Calculated properties

According to DFT (r2SCAN), lanthanum at the molybdenum position (LaMo) in molybdenum phosphide (P-6m2) (remark: not checked against measurements) has a heat of solution of lanthanum (references: bulk La and bulk Mo) of 2.77 eV.
According to optB86b-vdW on r²SCAN geometries, zinc at the niobium position (ZnNb) in niobium carbide (Fm-3m) (remark: not checked against measurements) has a heat of solution of zinc (references: bulk Zn and bulk Nb) of 4.00 eV.
According to DFT (r2SCAN), Cl at a vacancy trap on the W sublattice of tungsten disilicide (I4/mmm) (Cl next to 5 Si, including the vacancy's formation, Cl taken from Cl2 gas, removed W referred to the pure element) (remark: not checked against measurements; vacancy energies converge slowly with the cell's size in this crystal) has a heat of solution without zero-point correction of 6.04 eV and a heat of solution with zero-point correction of 6.07 eV.
At the RPBE on r²SCAN geometries level, W on Au's site in AuAl2 (Fm-3m) (rich limits set by the pure elements or spontaneous vacancies, ignoring other compounds) (remark: not checked against measurements) shows a defect formation energy of dissolved W, Au-rich chemical potentials, bulk W reference of 3.21 eV and a defect formation energy of dissolved W, Al-rich chemical potentials, bulk W reference of 1.96 eV.
At the r²SCAN on r²SCAN+rVV10 geometries level, one Ne atom in amorphous TiSi2O6 (at one cell's lowest site, centred 3.02 Å from the nearest atom of the undisturbed glass, closest contact Ne to O 3.02 Å) (remark: not checked against measurements; a learned potential made the glass) shows an incorporation energy relative to the isolated gas species (negative if bound) of -0.07 eV.
According to r²SCAN+rVV10 on rescaled r²SCAN geometries, Cl at a vacancy trap on the Ta sublattice of tantalum disilicide (P6222) (Cl next to 5 Si and 1 Ta, including the vacancy's formation, Cl taken from HCl with release of H2, removed Ta referred to the pure element) (remark: not checked against measurements) has a heat of solution without zero-point correction of 6.72 eV and a zero-point-corrected dissolution energy (zero-point term from r²SCAN) of 6.72 eV.
At the PBEsol on r²SCAN geometries level, hafnium at the nickel position (HfNi) in dinickel silicide (Pnma) (the lowest of the inequivalent sites, rich limits set by the pure elements or spontaneous vacancies, ignoring other compounds) (remark: not checked against measurements) shows a defect formation energy of dissolved Hf, Ni-rich chemical potentials, bulk Hf reference of 1.02 eV and a defect formation energy of dissolved Hf, Si-rich chemical potentials, bulk Hf reference of 0.08 eV.
According to RPBE on rescaled r²SCAN geometries, S trapped at a vacancy of Zr in ZrSi2 (Cmcm) (S next to 2 Si and 5 Zr, host Si displaced off the lattice sites, including the vacancy's formation, S taken from S2 gas, removed Zr referred to the pure element) (remark: not checked against measurements) has a heat of solution without zero-point correction of 3.90 eV and a zero-point-corrected dissolution energy (zero-point term from r²SCAN) of 3.92 eV.
At the RPBE on r²SCAN geometries level, magnesium at the niobium position (MgNb) in diniobium nitride (P-31m) (rich limits set by the pure elements or spontaneous vacancies, ignoring other compounds) (remark: not checked against measurements) shows a defect formation energy of dissolved Mg, Nb-rich chemical potentials, bulk Mg reference of 1.14 eV and a defect formation energy of dissolved Mg, N-rich chemical potentials, bulk Mg reference of -0.08 eV.
At the r²SCAN+rVV10 level, one He atom in Y2Si2O7 in the amorphous state (at one cell's lowest site, centred 2.51 Å from the nearest atom of the undisturbed glass, closest contact He to O 2.54 Å) (remark: not checked against measurements; a learned potential made the glass) shows an incorporation energy relative to the isolated gas species (negative if bound) of 0.03 eV and a ZPE term in the dissolution energy of 0.05 eV.
According to RPBE on r²SCAN geometries, silver at the scandium position (AgSc) in ScAl (Pm-3m) (remark: not checked against measurements) has a heat of solution of silver (references: bulk Ag and bulk Sc) of 0.80 eV.
According to RPBE on rescaled r²SCAN geometries, the bound vacancy–iodine pair in aluminum (Fm-3m) (I next to 12 Al, including the vacancy's formation, I taken from I2 gas) (remark: not checked against measurements) has a heat of solution without zero-point correction of 3.10 eV and a zero-point-corrected dissolution energy (zero-point term from r²SCAN) of 3.12 eV.